Computed values

2H-YCuO2 (space group P63/mmc); MVS (remark: doubtful); directionally averaged hole effective mass (harmonic mean) 1.846 m_0
GeBr3 (space group R-3, no. 148), with the lattice vectors of GeI3; rev-vdW-DF2; directionally averaged hole effective mass (harmonic mean) 2.410 m_0
Be3Zn3SeTe5 (space group P3m1, no. 156); DFT (LDA); directionally averaged hole effective mass (harmonic mean) 0.315 m_0
C12H12Cl4N2Ni (space group P-1, no. 2); rev-vdW-DF2 (remark: doubtful); directionally averaged hole effective mass (harmonic mean) 3.998 m_0
potassium tin arsenide KSnAs (space group P63mc, no. 186), +2% (10-10) biaxial strain, out-of-plane dimension fixed; SCAN; directionally averaged hole effective mass (harmonic mean) 0.355 m_0; ΔE vs. the undeformed cell 5.055 meV per atom; ⟨σ∥⟩ (tension positive) 1.245 GPa
C16H10ZnN4O2 (space group P-1), at 6 GPa; rVV10; directionally averaged hole effective mass (harmonic mean) 1.606 m_0
sodium lithium niobium sulfide NaLiNb2S4 (space group P-3m1, no. 164); DFT-r2SCAN; directionally averaged hole effective mass (harmonic mean) 0.590 m_0; Voigt–Reuss–Hill shear modulus 57.84 GPa; VRH Young's modulus 141.4 GPa; single-crystal elastic constant C11 189.3 GPa; single-crystal elastic constant C12 53.88 GPa
C4Br6 (space group R-3m), at 4.5 GPa; r²SCAN+D4; directionally averaged hole effective mass (harmonic mean) 0.922 m_0